Simulation summary

When a (101) slab of Mg<sub>3</sub>RhAg<sub>2</sub> (around 9 Å in thickness, indices relative to the ordered structure's axes, outermost Ag exchanged for Au) is calculated with HSE06 hybrid DFT, the density of states within about 0.2 eV of the Fermi energy is 0.334 states/eV per atom. We ran r2SCAN meta-GGA on a Co<sub>2</sub>Pt<sub>2</sub>Cu(010) slab (Imm2) (slab thickness = 7.2 Å) and found that its density of states within about 0.2 eV of the Fermi energy is 0.688 states/eV per atom, its spin polarization around the Fermi energy is -50.15 % and its maximum local spin moment is 2.161 μB. We ran r2SCAN meta-GGA on an In<sub>3</sub>Te<sub>2</sub>(11-20) slab (R-3m) (slab thickness = 4.3 Å) (remark: doubtful) and found that its density of states within about 0.2 eV of the Fermi energy is 0.229 states/eV per atom. We ran DFT (PBEsol) on a ZrTaCSn(10-10) slab (P-3m1) (slab thickness = 11.4 Å) and found that its density of states within about 0.2 eV of the Fermi energy is 0.624 states/eV per atom.